Simulation summary

Q: What does r²SCAN give for Si on Y's site next to interstitial H in cubic Y2O3 [Ia-3] (charge 0, C3 symmetry, local vibrational mode: the 4th highest of 4) (remark: its lab check passed, but had no case like this; the structure may be metastable in r2SCAN)?
A: The harmonic frequency is 767 cm⁻¹ and the wavenumber ν̃ in the harmonic approximation (Si-30 replacing Si-28 on the defect's Si site) is 763 cm⁻¹.

Task: estimate the rev-vdW-DF2 result for the band of the bend of CH bonded to two C and Ru (mixed with the C-C stretch of CH bonded to two C and Ru; twist of CH2 bonded to two C; the 2nd highest in wavenumber of 5 such; 4 modes per cell) at the reacting site after the step Ru(EtCp)2 → C14H17Ru* + H* (Ru(EtCp)2 dissociates at a C-H bond of an ethyl's CH3) on bare Ir(111) (1.0 nm² cell) (remark: such values missed their lab check in r2SCAN+rVV10; the product may have lower forms).
Answer: intensity-weighted band centre (harmonic) 1217 cm⁻¹

Q: What does r²SCAN+rVV10 give for the band of the O-H stretch of weakly hydrogen-bonded OH bonded to Si (the higher in wavenumber of 2 such; 3 modes per cell) at the reacting site before the step O-H* + MoOCl4 → O-MoOCl3* + HCl on α-cristobalite SiO<sub>2</sub>(101) surface with 4.9 single silanol groups per nm² (computational cell 1.6 nm² in area) (remark: such values missed their lab check in r2SCAN+rVV10)?
A: The intensity-weighted band centre (harmonic) is 3773 cm⁻¹ and the vibrational wavenumber in the harmonic approximation with hydrogen exchanged for deuterium is 2748 cm⁻¹.

Task: estimate the r²SCAN result for the F interstitial adjacent to a Cd atom occupying a Ga lattice site in alpha-gallium(III) nitride (charge -1, C1 but nearly Cs symmetry, local vibrational mode: the highest of 8, mostly of atoms other than the defect's F).
Answer: harmonic frequency 842 cm⁻¹ and ν̃_harm (¹⁴N → ¹⁵N at an N 2.34 Å from the defect F) 819 cm⁻¹

Task: estimate the RPBE at r²SCAN's lattice result for a Sc vacancy adjacent to a N atom occupying an O lattice site in cubic scandium(III) oxide (charge -3, C1 symmetry, local vibrational mode: the only one found about its light atoms, mainly a stretch of Sc-N) (remark: its lab check passed, but had no case like this; the defect has a further local mode, which wasn't calculated; may lie within the host's longitudinal optical band).
Answer: harmonic frequency 715 cm⁻¹

Q: What does rev-vdW-DF2 give for the band of the Si-H stretch of SiH bonded to Ge and two Si (one mode per cell) at the reacting site after the step PH3(g) → PH2* + H* (at two bonded surface atoms (bare Ge and bare Ge)) on otherwise hydrogen-terminated Si(110) surface (computational cell 1.3 nm² in area) (remark: the product may have lower forms)?
A: The harmonic vibrational frequency is 2071 cm⁻¹.

Task: estimate the r²SCAN+rVV10 result for the band of the C-C stretch of CH bonded to two C and Hf (mixed with the bend of CH bonded to two C and Hf; C-C stretch of CH3 bonded to C; the highest in wavenumber of 4 such; one mode per cell) at the reacting site after the step O-H* + Hf(MeCp)2Me(OMe) → O-Hf(MeCp)2(OMe)* + CH4 on surface-hydroxylated α-Al<sub>2</sub>O<sub>3</sub>(0001) with bridge-bonded OH at an areal density of 15.3 nm⁻² (computational cell 1.4 nm² in area) (remark: such values missed their lab check in r2SCAN+rVV10; the product may have lower forms).
Answer: harmonic vibrational frequency 1526 cm⁻¹ and vibrational wavenumber in the harmonic approximation with hydrogen exchanged for deuterium 1483 cm⁻¹

Q: What does rev-vdW-DF2 give for the band of the Hf-Cl stretch of Cl bonded to Hf (the lower in wavenumber of 2 such; one mode per cell) at the reacting site after the step HfCl4 → HfCl3* + Cl* on bare (111) surface of bixbyite In<sub>2</sub>O<sub>3</sub> (computational cell 1.8 nm² in area) (remark: such values missed their lab check in r2SCAN+rVV10; the product may have lower forms)?
A: The harmonic vibrational frequency is 337 cm⁻¹.

Task: estimate the PBEsol at r²SCAN's lattice result for a Se atom occupying an As lattice site adjacent to a Be atom occupying a Ga lattice site in zinc-blende gallium(III) arsenide [F-43m, No. 216] (charge 0, C3v symmetry, local vibrational mode: the highest of 2, 2-fold degenerate).
Answer: harmonic wavenumber for a supercell of 64 lattice sites with single-k-point sampling 489 cm⁻¹

Task: estimate the PBEsol result for the band of the bend of OH bonded to three Hf (mixed with the twist of NH2 bonded to two Hf; the lower in wavenumber of 2 such; one mode per cell) at the reacting site after the step N-H* + HfCl4 → N-HfCl3* + HCl on amine-functionalized monoclinic HfO<sub>2</sub>(001) (3.8 bridging NH<sub>2</sub> per nm², 3.8 bridging OH per nm²) (computational cell 1.1 nm² in area) (remark: such values missed their lab check in r2SCAN+rVV10; the product may have lower forms).
Answer: harmonic vibrational frequency 682 cm⁻¹

Task: estimate the r²SCAN+rVV10 result for a gain peak (mostly the C-O stretch of O bonded to C and Cu) in the infrared difference spectrum (after less before, reacting groups only, field normal to the surface, 20 cm-1 line width) of the step Cu(acac)2 → Cu(acac)* + acac* on pristine Ru(0001) slab (computational cell 1.0 nm² in area) (remark: such values missed their lab check in r2SCAN+rVV10; the product may have lower forms).
Answer: harmonic vibrational frequency 1526 cm⁻¹

Q: What does PBEsol at r²SCAN's lattice give for a Cl atom occupying a C lattice site adjacent to a B atom occupying a C lattice site in 4H-carborundum (4H polytype, charge -2, C1 symmetry, local vibrational mode: the only one, mainly a stretch of Si-B) (remark: may lie within the host's longitudinal optical band)?
A: The harmonic frequency is 956 cm⁻¹.

Q: What does r²SCAN give for an Al atom occupying a La lattice site adjacent to an Al atom occupying a La lattice site in hexagonal lanthanum(III) oxide [P-3m1, No. 164] (charge 0, Ci but nearly C2h symmetry, local vibrational mode: the 7th highest of 7) (remark: its lab check passed, but had no case like this; may lie within the host's longitudinal optical band)?
A: The harmonic frequency is 580 cm⁻¹.

Q: What does PBEsol give for the band of the W-O stretch of O bonded to Ga and W (mixed with the Ga-O stretch of O bonded to Ga and W; one mode per cell) at the reacting site before the step O-WF5* + H2O → O-WF4(OH)* + HF (earlier: WF6 binds at O-H and loses F as HF) on amorphous InGaZnO4 with 6.9 OH per nm² (1.2 nm² cell) (remark: such values missed their lab check in r2SCAN+rVV10; one small patch, and a learned potential made the glass)?
A: The harmonic vibrational frequency is 851 cm⁻¹.

Q: What does RPBE at r²SCAN's lattice give for a Ga atom occupying a Hf lattice site adjacent to a C atom occupying an O lattice site in hafnium zirconate [Pc, No. 7] (polar orthorhombic phase, Hf and Zr in alternate (001) planes, charge +1, at a 4-fold site of O, C1 symmetry, local vibrational mode: the 2nd highest of 2, an asymmetric O-C-Zr stretch) (remark: its lab check passed, but had no case like this; may lie within the host's longitudinal optical band)?
A: The harmonic frequency is 792 cm⁻¹.

Task: estimate the r²SCAN result for Nb on Zr's site next to Si on Zr's site in monoclinic ZrO2 [P21/c] (charge 0, C1 symmetry, local vibrational mode: the 2nd highest of 2, mainly a stretch of O-Si) (remark: its lab check passed, but had no case like this).
Answer: harmonic frequency 874 cm⁻¹, wavenumber ν̃ in the harmonic approximation (Si-30 replacing Si-28 on the defect's Si site) 866 cm⁻¹ and harmonic wavenumber after ¹⁶O → ¹⁸O isotopic substitution of one oxygen atom 1.65 Å from the defect's silicon 844 cm⁻¹